{"formula": "tetragonal silver(II) oxide", "sg": "P4₂/mmc", "xc": "DFT (PBE)", "unit-cell parameter a [angstrom]": 3.295, "cell parameter along the c axis [angstrom]": 5.557, "mass density [g/cc]": 6.817, "average nearest-neighbor distance [angstrom]": 2.155, "experimental value": "AgO (P21/c): density 7.483 g/cm³ (298 K)"}
{"formula": "GeSiO4", "sg": "Cmmm", "xc": "DFT (PBE)", "unit-cell parameter a [angstrom]": 6.126, "cell length b [angstrom]": 6.202, "cell parameter along the c axis [angstrom]": 2.801, "mass density [g/cc]": 5.141, "average nearest-neighbor distance [angstrom]": 1.823, "shortest O nearest-neighbour distance [angstrom]": 1.809}